{"formula": "Ge on W's site in amorphous WN", "case": "mean over sites", "xc": "PBEsol on r2SCAN geometries", "remark": "not checked against measurements; a learned potential made the glass; some hops don't start from their lowest state; only 1 site gave a value; sites were chosen for an easy hop of the host's atom", "vacancy binding energy, Eb, with a neighbouring W vacancy (positive if attractive) [eV]": -0.39}
{"formula": "Nb on W's site in amorphous W4N", "case": "mean over sites", "xc": "PBEsol on r2SCAN geometries", "remark": "not checked against measurements; a learned potential made the glass; only 2 sites gave a value; sites were chosen for an easy hop of the host's atom", "vacancy binding energy, Eb, with a neighbouring W vacancy (positive if attractive) [eV]": 0.16, "Q − Q_self for the vacancy hop, with W as the self-diffusing atom (barrier difference less binding) [eV]": -0.75}